{"formula": "(101) surface of α-cristobalite SiO₂ with 4.9 Q³ silanols/nm²", "case": "band of the Si-O stretch of OH bonded to Si (mixed with the bend of OH bonded to Si; motion of the slab's own bonds; 5 modes per cell) at the reacting site before the step O-H* + GaMe3 → O-GaMe2* + CH4, 1.6 nm² cell", "xc": "rev-vdW-DF2", "remark": "such values missed their lab check in r2SCAN+rVV10", "harmonic wavenumber (intensity-weighted mean) [cm-1]": 894}